Sn$_{2}$Sb$_{2}$Te$_{5}$ [P$\bar{3}$m1, No. 164] by HSE06+D3 -> calculated least direct gap 0.18 eV, calculated band gap with spin-orbit coupling 0.19 eV, density 6.84 g/cm³, energy above competing phases 3 meV/atom
Ag4Hg3Sn2Se9 [P1] by HSE06 hybrid DFT -> calculated least direct gap 1.00 eV, calculated band gap with spin-orbit coupling 0.95 eV
KNbN$_{2}$ [Pbca, No. 61] by HSE06 hybrid DFT -> calculated least direct gap 3.18 eV, calculated band gap with spin-orbit coupling 3.17 eV
LiGe$_{3}$SbTe$_{5}$ [R3m, No. 160] by HSE06 hybrid DFT -> calculated least direct gap 1.14 eV, calculated band gap with spin-orbit coupling 0.69 eV, density 5.92 g/cm³, energy above competing phases 39 meV/atom
TiV2O4 [Fd-3m] by HSE06 hybrid DFT -> calculated least direct gap 2.01 eV
Y$_{3}$IrO$_{6}$ [R$\bar{3}$, No. 148] by HSE06 hybrid DFT -> calculated least direct gap 3.85 eV
ZnIn2SnO6 [Ibca] by HSE06 hybrid DFT -> calculated least direct gap 2.64 eV, calculated band gap with spin-orbit coupling 2.64 eV
Bi$_{2}$OSe$_{2}$ [P4/nmm, No. 129] by HSE06 hybrid DFT -> calculated least direct gap 1.13 eV, calculated band gap with spin-orbit coupling 0.48 eV
Cs6OCl4 [R-3c] by HSE06 hybrid DFT -> calculated least direct gap 3.36 eV
orthorhombic nickel arsenate by HSE06 hybrid DFT -> calculated least direct gap 4.23 eV
rhombohedral BiAlO$_{3}$ [R3c, No. 161] by HSE06 hybrid DFT -> calculated least direct gap 4.14 eV
LaAuO$_{3}$ [C2/m, No. 12] by HSE06 hybrid DFT -> calculated least direct gap 3.55 eV